Task: estimate the PBEsol result for rock salt Al0.67Sc0.33N with Lu on 16.7% of the cation sites (stress-free, one quasi-random Al24Sc16Lu8N48 cell) (remark: not checked against measurements).
Answer: a lattice parameter 4.337 Å